{"formula": "V₂CSn MAX phase", "sg": "P6₃/mmc", "xc": "mBEEF", "volume per atom [Å³/atom]": 13.3}
{"formula": "RhAl3", "sg": "P63/mmc", "xc": "MS-B86bl", "volume per atom [Å³/atom]": 15.4}